First-principles data

When Nb incorporated on the Cr sublattice (Nb<sub>Cr</sub>) (site 3 of 3) in TiCr<sub>3</sub>Al<sub>2</sub>C<sub>2</sub> (space group P3m1) (16.7% Nb) is calculated with DFT-PBEsol, the lattice parameter along the a axis is 2.906 Å, the cell length c is 12.99 Å, the average distance from the dopant site to its 3 nearest neighbors is 2.154 Å and the ΔV/V (per-atom volumes) is 4.206 %.

When As incorporated on the Se sublattice (As<sub>Se</sub>) in Mg<sub>2</sub>CdSe<sub>2</sub>S (space group Cmc2<sub>1</sub>) (8.33% As) is calculated with DFT-r2SCAN, the lattice parameter along the a axis is 12.62 Å, the unit-cell parameter b is 7.283 Å, the cell length c is 6.765 Å, the average distance from the dopant site to its 4 nearest neighbors is 2.625 Å and the ΔV/V (per-atom volumes) is 0.263 %.